In-O bond-breaking step in wet etching of In₂O₃ (modeled by the In(OH)₂(H₂O)-OIn(OH)₂(H₂O) cluster) by liquid water, hydrolytic cleavage in neat water with 3 additional explicit waters by ωB97M-V/SMD//B3LYP-D4 (remark: this method missed its lab check; includes the metal's uptake of water; the metal may hold too few waters; forms with a further bridge, which can be much lower, were left out) -> ΔG of the reactant complex vs. separated reactants (25 °C) -43.1 kJ mol⁻¹, Gibbs energy of the activated complex for indium–oxygen bond rupture minus that of the isolated reactants at 25 °C -1.4 kJ mol⁻¹, relative Gibbs energy of the post-reaction complex (25 °C, separated reactants as zero) -2.5 kJ mol⁻¹